Calculated properties

compound	case	theory	remark	free-surface segregation energy from a substitutional site in bulk Ru (negative if bound) (solute left where the cleavage finds it) [eV]
hcp-Ru STGB (101̄2)[12̄10] with Zr solute	one solute per 0.69 nm² of boundary area	r²SCAN	not checked against measurements	-1.23